First-principles data

When an In atom (bonded to 5 O at 2.07 to 2.25 Å) (the higher in coupling of 2 such) in amorphous In-Ga oxide (In:Ga = 1:1) (defect-free, quenched sample 8) is calculated with DFT-r2SCAN (remark: such values missed their lab check, which had only other elements; a learned potential made the glass), the ¹¹⁵In quadrupolar coupling constant C_Q is 305 MHz and the EFG tensor asymmetry is 0.53. When an In atom (bonded to 6 O; 2.77 Å from the defect) at an O vacancy holding two H (charge +2; as one H on metal and a hydroxyl; the missing O was bonded to 1 In and 2 Ga; nearest metals Ga at 1.8 Å, Ga at 1.9 Å, In at 2.3 Å, Ga at 3.1 Å and Ga at 3.3 Å) in amorphous In-Ga oxide (In:Ga = 1:5) is calculated with DFT-r2SCAN (remark: such values missed their lab check, which had only other elements; a learned potential made the glass), the ¹¹⁵In quadrupolar coupling constant C_Q is 221 MHz and the EFG tensor asymmetry is 0.86. When an In atom (bonded to 5 O; 2.89 Å from the defect) at interstitial H (charge +1; as a hydroxyl; nearest metals Zn at 2.4 Å, Zn at 2.4 Å, In at 2.7 Å, In at 2.9 Å and Ga at 3.0 Å) in amorphous multicomponent oxide with In, Ga and Zn cations in a mole ratio of 3:1:1 is calculated with DFT-r2SCAN (remark: such values missed their lab check, which had only other elements; a learned potential made the glass), the ¹¹⁵In quadrupolar coupling constant C_Q is 166 MHz and the EFG tensor asymmetry is 0.37. We ran HSE06 on r²SCAN geometries on an In atom (bonded to 6 O at 2.09 to 2.48 Å) in a-InZnO (In:Zn = 1:1) (undefected host, quenched structure no. 7) (remark: such values missed their lab check, which had only other elements; a learned potential made the glass) and found that its ¹¹⁵In quadrupolar coupling constant C_Q is 266 MHz. We ran DFT-r2SCAN on an In atom (bonded to 5 O at 2.05 to 2.19 Å) (the higher in coupling of 2 such) in amorphous multicomponent oxide with In, Ga and Zn cations in a mole ratio of 4:1:1 (undefected host, quenched structure no. 5) (remark: such values missed their lab check, which had only other elements; a learned potential made the glass) and found that its ¹¹⁵In quadrupolar coupling constant C_Q is 248 MHz and its EFG tensor asymmetry is 0.11. We ran LAK on r²SCAN geometries on an In atom (bonded to 6 O; 3.96 Å from the defect) at an O vacancy holding one H (charge -1; as H on metal; the missing O was bonded to 3 In; nearest metals In at 1.7 Å, In at 2.0 Å, In at 2.3 Å, In at 2.9 Å and Zn at 3.4 Å) in a-InZnO (In:Zn = 5:1) (remark: such values missed their lab check, which had only other elements; a learned potential made the glass; the structure isn't a minimum in HSE06; it may ionize in a larger cell; metals trap two of the electrons, and in HSE06 such forms are almost never as stable as charge +1) and found that its ¹¹⁵In quadrupolar coupling constant C_Q is -227 MHz. We ran LAK on r²SCAN geometries on an In atom (bonded to 5 O and 1 H; to 6 O without the defect; 2.17 Å from the defect) at an O vacancy holding one H (charge +1; as H on metal; the missing O was bonded to 1 In, 1 Ga and 1 Zn; nearest metals Ga at 1.9 Å, Zn at 1.9 Å, In at 2.2 Å, Ga at 3.5 Å and Ga at 3.5 Å) in amorphous InGaZnO4 (cooled at 3 K/ps) (remark: such values missed their lab check, which had only other elements; a learned potential made the glass) and found that its ¹¹⁵In quadrupolar coupling constant C_Q is 169 MHz. When an In atom (bonded to 6 O at 2.11 to 2.32 Å) in amorphous multicomponent oxide with In, Ga and Zn cations in a mole ratio of 1:1:2 (undefected host, quenched structure no. 7) is calculated with HSE06 on r²SCAN geometries (remark: such values missed their lab check, which had only other elements; a learned potential made the glass), the ¹¹⁵In quadrupolar coupling constant C_Q is 208 MHz. When an In atom (bonded to 6 O; to 5 O without the defect; 3.08 Å from the defect) at interstitial H (charge -1; as a hydroxyl; nearest metals Zn at 2.2 Å, Zn at 2.4 Å, Zn at 2.5 Å, In at 3.0 Å and In at 3.1 Å) in amorphous multicomponent oxide with In, Ga and Zn cations in a mole ratio of 3:2:1 is calculated with HSE06 on r²SCAN geometries (remark: such values missed their lab check, which had only other elements; a learned potential made the glass; the structure isn't a minimum in HSE06; it may ionize in a larger cell; metals trap two of the electrons, and in HSE06 such forms are almost never as stable as charge +1; the sign means little, as η is near 1), the ¹¹⁵In quadrupolar coupling constant C_Q is 150 MHz. When an In atom (bonded to 6 O; 3.95 Å from the defect) at an O vacancy holding one H (charge +1; as H on metal; the missing O was bonded to 4 In; nearest metals In at 2.0 Å, In at 2.3 Å, In at 2.4 Å, In at 2.8 Å and In at 4.0 Å) in glassy In2O3 is calculated with LAK on r²SCAN geometries (remark: such values missed their lab check, which had only other elements; a learned potential made the glass), the ¹¹⁵In quadrupolar coupling constant C_Q is -152 MHz. We ran DFT-r2SCAN on an In atom (bonded to 6 O at 2.08 to 2.38 Å) in amorphous In-Ga oxide (In:Ga = 2:1) (defect-free, quenched sample 7) (remark: such values missed their lab check, which had only other elements; a learned potential made the glass) and found that its ¹¹⁵In quadrupolar coupling constant C_Q is 268 MHz and its EFG tensor asymmetry is 0.39. When an In atom (bonded to 6 O at 2.15 to 2.36 Å) in amorphous multicomponent oxide with In, Ga and Zn cations in a mole ratio of 2:1:3 (undefected host, quenched structure no. 4) is calculated with HSE06 on r²SCAN geometries (remark: such values missed their lab check, which had only other elements; a learned potential made the glass), the ¹¹⁵In quadrupolar coupling constant C_Q is 203 MHz.